Simulation summary

underdense amorphous InGaZnO4 of density 5.24 g/cm³, Zn atom (bonded to 4 O; 2.98 Å from the defect) at an O vacancy holding one H (charge +1; as H on metal; the missing O was bonded to 1 In, 1 Ga and 1 Zn; nearest metals Zn at 1.8 Å, In at 2.0 Å, Ga at 2.8 Å, Zn at 3.0 Å and Zn at 3.3 Å) by HSE06 on r2SCAN geometries (remark: such values missed their lab check; a learned potential made the glass; the structure isn't a minimum in HSE06) → quadrupole coupling C_Q of ⁶⁷Zn -19.6 MHz
SiMe2(NMe2)2 adsorbed on a free monolayer of MoS2, coverage 0.72 per nm², intact by ωB97M-V//r2SCAN+rVV10 (remark: not checked against measurements) → adsorption energy (negative if bound) -0.67 eV
amorphous SiO2 surface with an OH density of 4.1 nm⁻², reaction O-H* + Hf(OiPr)4 → O-Hf(OiPr)3* + iPrOH (Hf(OiPr)4 = tetraisopropoxohafnium) at a full inhibitor layer of bis(dimethylamino)dimethylsilane (bound by SiMe2(NMe2)2 + H* → SiC4H12N* + C2H7N; 2.1 per nm²), less one molecule per cell,, cell footprint 1.45 nm² by HSE06-D3(BJ)//r2SCAN+rVV10 (remark: not checked against measurements; one patch of a glass that a learned potential made; the reference layer relaxed to a lower form; the slab has a lower form) → reaction energy (from the separated reactants to the adsorbed products) -1.85 eV
gas-phase dissociative ionization e⁻ + Mo(O)Me → MoO⁺ + CH3 + 2 e⁻ by ωB97M-V//ωB97X-D3(BJ) (remark: not checked against measurements; a ground state's spin is unsure) → thermochemical threshold energy at 0 K 10.42 eV
Si(100)-(2×1), with one H on each dimer atom, band of the C-H stretch of CH bonded to two C and Hf (5 modes per cell) at the reacting site after the step Si-H* + HfCp(NMe2)3 → Si-Hf(C5H5)(NMe2)2* + HNMe2, 1.2 nm² cell by rev-vdW-DF2 (remark: the product may have lower forms) → mean length of the stretching bonds 1.089 Å
OH-terminated amorphous HfO2 (6.7 OH nm⁻²), Cl atom (in Cl4MoO; bonded to Mo; one of 3 alike) of reacted MoOCl4 (split into Cl3MoO (on O) and Cl (on Hf)), adsorbate coverage of 0.84 per nm² by PBEsol ΔSCF on r2SCAN+rVV10 geometries (remark: not checked against measurements; one small patch, and a learned potential made the glass; other products may be lower; less sure, as electrons probably drifted into a level that the hole pulls down) → core-level Cl 2p3/2 binding-energy shift (relative to Cl bonded to Mo in gaseous MoOCl4) -2.82 eV
Ti(NH3)F4* → Ti(NH2)F4* + H* on N/Ti-terminated TiN(100) by RPBE//rev-vdW-DF2 → activation barrier from the adsorbed reactant 1.58 eV
Ru(CCH2CH2CHCHCH2CH2CH)(CO)3 (with cyclic CCH2CH2CHCHCH2CH2CH) adsorbed on the Ru(0001) slab by RPBE//rev-vdW-DF2 (remark: the same calculation in rev-vdW-DF2 missed its lab check; a ligand is bound by another atom than usual) → formation energy (against Ru(s), CH4(g), H2O(g) and H2(g)) 14.71 eV
the gas-phase dissociative electron attachment e⁻ + Ru(NMe2) → Ru⁻ + NMe2 by r2SCAN-D4//ωB97X-D3(BJ) (remark: not checked against measurements; an atom's spin-orbit lowering may be too small) → thermochemical threshold energy at 0 K 1.46 eV
amorphous Si3N4 with 4.3 NH2 and 4.3 NH per 100 Å² of surface, WF6 adsorbed on a full inhibitor layer of acetic acid (bound by AcOH + NH2* → C2H3O2* + NH3; 4.3 per nm²), less one molecule per cell,, cell footprint 1.16 nm² by transition-state theory on rev-vdW-DF2//r2SCAN+rVV10 (remark: not checked against measurements; one patch of a glass that a learned potential made; the slab has a lower form; with estimated vibrations) → log10 of the rate constant of molecular desorption in s⁻¹ (250 °C) 13.0
V2Al5Ge5 (Cmcm, No. 63), crystal structure from r2SCAN, cell edges a, c, b in order of increasing length by HSE06 + Boltzmann transport with a constant mean free path (remark: the same calculation in r2SCAN missed its lab check; the mean Hall coefficient's sign depends on the scattering that is assumed) → apparent carrier density from the size of the mean Hall coefficient at 295 K 2.46 ×10²² cm⁻³, Hall mobility at 295 K per nm of mean free path 0.785 cm²/(V s)
HfO2:Ca (Pca2₁, 3.12% cation-site substitution, 1.56% of O sites vacant for charge balance), (111) epitaxial film, biaxial strain of -3%, alloy modelled by one Hf31CaO63 SQS, spatially uniform switching by oxygen transit through the metal planes, via Pbcm by r2SCAN+rVV10 → volume per cation site (at the transition state) 31.71 Å³, calculated band gap (at the transition state) 3.77 eV
MFM capacitor at 0 V (ferroelectric: tetragonal P4mm PbTiO3 (001), both electrodes: Pt (001)), 17 cation planes thick, ending in PbO, fcc Pt strained to fit the film, single domain, with Ba in place of all the outermost cations at its top interface, polarized away from the top interface by HSE06 band edges on the r2SCAN+rVV10 line-up (remark: this method missed its lab check; an interface reacted) → electron barrier (interface that the polarization points away from) 2.03 eV, electron barrier (interface that the polarization points toward) 1.41 eV, hole barrier (interface that the polarization points away from) 0.90 eV, hole barrier (interface that the polarization points toward) 1.52 eV
clean (001)-oriented C54 TiSi2 surface, Hf atom (bonded to 4 I, and to 2 Si and 2 Ti of the surface) of intact adsorbed HfI4, adsorbate coverage of 0.64 per nm² by r2SCAN on r2SCAN+rVV10 geometries (remark: the thin slab distorts; the surface is metastable, as it has a lower form) → Bader charge of Hf (ground state) 1.52 e, Bader charge of Hf (with the core hole, counting its charge) 1.01 e, adsorbate's gain of Bader electrons with the core hole (which overstates the charge transfer) 1.29
Mn on the Cu site at the (101)[010] symmetric tilt grain boundary of θ-CuAl2, 1.08 solute atoms/nm² by LDA (remark: a lower structure of the clean boundary exists; the solute's site lies off the boundary plane; the functionals differ on the solute's moment) → magnetic moment of the Mn solute 1.13 μB
Al(N(CH3)2)2(Me-amd) adsorbed on Al/Sc-terminated Al3Sc(111), Me-amd: N,N'-dimethylacetamidinate by RPBE//rev-vdW-DF2 (remark: the same calculation in rev-vdW-DF2 missed its lab check) → adsorption energy (negative if bound) 0.07 eV, formation energy (against Al(s), CH4(g), NH3(g) and H2(g)) 8.79 eV
hole-induced peroxide defect in amorphous In2O3 (self-trapped holes, net charge +2), on atoms within a few Å of an O site at the VBM, initial O–In bond lengths 2.06, 2.15 and 2.17 Å by HSE06 (relaxed in HSE06) (remark: a learned potential made the glass; not checked against measurements, and a related check on crystals missed; one site in one model) → effective correlation energy U -0.61 eV
the reaction CH* → C* + H* on Al-terminated Al3Ti(110) by optB88-vdW//rev-vdW-DF2 (remark: not checked against measurements) → reaction energy (each species adsorbed separately) 0.74 eV
acac(ads) + H2O(ads) → Hacac(ads) + OH(ads) on Rh(111), Hacac: acetylacetone (enol), acac: acetylacetonate by rev-vdW-DF2 (remark: this method missed its lab check; the saddle is mainly another motion than the bond's breaking) → activation barrier from the separately adsorbed reactants 0.28 eV
one adsorbed Al atom on an Pd(111) substrate by transition-state theory on PBEsol (remark: the same calculation in r2SCAN+rVV10 missed its lab check on barriers) → rate per path of hopping in the easiest direction (25 °C) 4.7e+09 s⁻¹, rate per path of hopping in the easiest direction (100 °C) 1.8e+10 s⁻¹, rate per path of hopping in the easiest direction (250 °C) 8.8e+10 s⁻¹, rate per path of hopping in the easiest direction (400 °C) 2.1e+11 s⁻¹
the reaction SiClI3* → SiI3* + Cl* on Si-terminated ZrSi2(021) (axes c < a < b) by r2SCAN+rVV10//rev-vdW-DF2 (remark: the same calculation in rev-vdW-DF2 missed its lab check; the path may rise further; only an estimate, as no saddle converged; the top lies below the separated reactants or products) → activation barrier from the adsorbed reactant -0.11 eV, energy of the transition state relative to the gas-phase reactant -0.78 eV
free-standing (001) slab of polar orthorhombic (Pca21) ZrO2 with 6 cation layers, polar direction c, per 27 Å² cell the positive surface gains 2 F⁻ and the negative has 2 O exchanged for 2 F, face signs follow the as-cut polarization by PBEsol on r2SCAN+rVV10 geometries (remark: not checked against measurements; the film left that phase as it relaxed, and what it became depends on the search) → excess energy per surface area (mean of both faces, relative to the crystal and free HF and H2O at 0 K) -0.205 J/m², energy relative to the bulk monoclinic (P21/c) phase and free HF and H2O at 0 K -4.7 meV per cation, vacuum level at the polarization's positive face minus that at its negative face 0.00 eV
Pt (111), bare, reaction HfCp2Me2 → Hf(C5H5)Me2* + C5H5* (HfCp2Me2 = bis(cyclopentadienyl)dimethylhafnium), cell footprint 1.07 nm² by optB88-vdW//r2SCAN+rVV10 (remark: r2SCAN+rVV10 missed its lab check on barriers; a higher saddle may lie on the way; a lower, reacted state exists; its electronic state is in doubt) → activation barrier (from the adsorbed state) 0.13 eV
Hf(NEtMe)4 adsorbed on amorphous Al2O3 with 7.2 OH per nm², coverage 0.45 per nm², reacted: HfC12H33N4 (with H from the surface, on O) by RPBE-D3//r2SCAN+rVV10 (remark: not checked against measurements; one small patch, and a learned potential made the glass; the surface is metastable, as it has a lower form; other products may be lower) → reactive adsorption energy from the gas (negative if exothermic) -2.45 eV